{"formula": "wurtzite gallium nitride", "sg": "P6₃mc", "case": "Si-for-Ga substitution complexed with a Ga vacancy, charge -1, C1 symmetry, local vibrational mode: the 2nd highest of 6 found about its light atoms, mostly of atoms other than the defect's Si", "xc": "r²SCAN", "remark": "the defect has a further local mode, which wasn't calculated; may lie within the host's longitudinal optical band", "share of the mode's kinetic energy (on an N 1.79 Å from the defect's Si)": 0.32, "share of the mode's kinetic energy (on an N 1.80 Å from the defect's Si, the higher in share of 2 such)": 0.20, "share of the mode's kinetic energy (on an N 1.80 Å from the defect's Si, the lower in share of 2 such)": 0.12, "share of the mode's kinetic energy (on the defect's Si)": 0.07, "share of the mode's kinetic energy (on a nearby N)": 0.06, "share of the mode's kinetic energy (on an N 1.69 Å from the defect's Si)": 0.03}